Calculated properties

According to r²SCAN+rVV10 and r²SCAN, Mo2SeS3 (space group P-6m2) has a frequency of the most intense IR-active phonon of 294 1/cm, an I_IR of the strongest band of 49.5 km/mol, a total IR intensity of 118 km/mol and a highest polar LO phonon frequency of 468 1/cm. At the r²SCAN+U and HSE06 level, rhodonite (MnSiO3) (space group #2) shows a frequency of the most intense IR-active phonon of 915 1/cm, an I_IR of the strongest band of 357 km/mol, a total IR intensity of 3490 km/mol and a highest polar LO phonon frequency of 1152 1/cm. At the r2SCAN level, CaMgVO4F (space group C2/c) shows a frequency of the most intense IR-active phonon of 803 1/cm, an I_IR of the strongest band of 982 km/mol, a total IR intensity of 4918 km/mol and a highest polar LO phonon frequency of 941 1/cm. According to r²SCAN+rVV10 and HSE06, SrBi5O9 (space group P1) has a frequency of the most intense IR-active phonon of 549 1/cm, an I_IR of the strongest band of 1486 km/mol, a total IR intensity of 13362 km/mol and a highest polar LO phonon frequency of 673 1/cm. At the r²SCAN+rVV10 and r²SCAN level, Ba2HfSe3S (space group #71) shows a frequency of the most intense IR-active phonon of 344 1/cm, an I_IR of the strongest band of 1295 km/mol, a total IR intensity of 3752 km/mol and a highest polar LO phonon frequency of 411 1/cm. According to r²SCAN+U and HSE06, Fe3Al2Si3O12 (space group #9) has a frequency of the most intense IR-active phonon of 876 1/cm, an I_IR of the strongest band of 1185 km/mol, a total IR intensity of 14743 km/mol and a highest polar LO phonon frequency of 1041 1/cm. According to r²SCAN+rVV10 and r²SCAN, Mg3Te2Se (space group Cc) has a frequency of the most intense IR-active phonon of 244 1/cm, an I_IR of the strongest band of 260 km/mol, a total IR intensity of 1632 km/mol and a highest polar LO phonon frequency of 311 1/cm. At the r²SCAN+U and HSE06 level, CaNiPtO4 (space group #74) shows a frequency of the most intense IR-active phonon of 506 1/cm, an I_IR of the strongest band of 872 km/mol, a total IR intensity of 3536 km/mol and a highest polar LO phonon frequency of 688 1/cm. At the r2SCAN level, CaZnTi2O6 (space group #15) shows a frequency of the most intense IR-active phonon of 597 1/cm, an I_IR of the strongest band of 2688 km/mol, a total IR intensity of 10301 km/mol and a highest polar LO phonon frequency of 891 1/cm. According to r²SCAN and HSE06, CuNb2O6 (space group #12) has a frequency of the most intense IR-active phonon of 538 1/cm, an I_IR of the strongest band of 3335 km/mol, a total IR intensity of 10957 km/mol and a highest polar LO phonon frequency of 911 1/cm. According to r²SCAN+rVV10 and r²SCAN, SrCaZnSb2 (space group #36) has a frequency of the most intense IR-active phonon of 163 1/cm, an I_IR of the strongest band of 278 km/mol, a total IR intensity of 1119 km/mol and a highest polar LO phonon frequency of 243 1/cm. According to r2SCAN, olivine-type NaTmGeO4 has a frequency of the most intense IR-active phonon of 650 1/cm, an I_IR of the strongest band of 524 km/mol, a total IR intensity of 3902 km/mol and a highest polar LO phonon frequency of 863 1/cm. At the r2SCAN level, SrSeO3 (space group #11) shows a frequency of the most intense IR-active phonon of 724 1/cm, an I_IR of the strongest band of 668 km/mol, a total IR intensity of 2263 km/mol and a highest polar LO phonon frequency of 823 1/cm. According to r2SCAN, SrCO3 (space group #11) has a frequency of the most intense IR-active phonon of 1416 1/cm, an I_IR of the strongest band of 1400 km/mol, a total IR intensity of 3412 km/mol and a highest polar LO phonon frequency of 1557 1/cm. At the r²SCAN+U and HSE06 level, SrCrF4 (space group #140) shows a frequency of the most intense IR-active phonon of 467 1/cm, an I_IR of the strongest band of 363 km/mol, a total IR intensity of 1340 km/mol and a highest polar LO phonon frequency of 570 1/cm. At the r²SCAN+rVV10 and HSE06 level, FeCH3PO3·H2O (space group #4) shows a frequency of the most intense IR-active phonon of 1095 1/cm, an I_IR of the strongest band of 841 km/mol, a total IR intensity of 5238 km/mol and a highest polar LO phonon frequency of 3665 1/cm.